NaCeAgS3 (P21/m, no. 11) by DFT (r2SCAN) → energy spacing of the two uppermost valence bands 0.01 eV
HoCdRhO4 (Imma, no. 74) by DFT (r2SCAN) → mean atomic volume 13 Å³ per atom
Am8Sb3O8 (C2/m, no. 12) by DFT (r2SCAN) → Drude plasma frequency 2.15 eV, rms Fermi velocity ⟨v_F²⟩^(1/2) 2.12 ×10⁵ m/s, ρλ 44.6 ×10⁻¹⁶ Ω m², min. plasma freq. 0.60 eV, largest principal plasma frequency 3.62 eV, product of bulk resistivity and mean free path (ρ0λ) along the optimal axis 21.0 ×10⁻¹⁶ Ω m²
Sr6RhPd (Amm2) by r2SCAN+rVV10 (remark: metallic, and in good metals electrons carry most of the heat) → K/μ 1.80, compressional wave velocity 2.98 km s⁻¹, speed of sound (transverse waves) 1.68 km s⁻¹, average speed of sound 1.87 km s⁻¹, T_Debye 166 K, minimum lattice thermal conductivity κ_min 0.31 W/mK